Q: What does PBE0@PBE give for CsSrBr3 in #62?
A: The computed band gap is 6.4 eV.

Q: What does PBEsol0 give for Sc4AlGaN6 in #12 (+1.6% biaxial strain in the (001) plane)?
A: The computed band gap is 2.4 eV.

Q: What does r2SCAN meta-GGA give for Ca3In in Fm-3m (-1% biaxial strain in the (001) plane)?
A: The computed band gap is 0.0 eV.

Q: What does DFT (PBE) give for SnCdZn2O4 in Amm2?
A: The computed band gap is 0.3 eV.